Computed values

[Stillinger-Weber (force field)] CdHg4S5 (Imm2, No. 44): K_0 = 67 GPa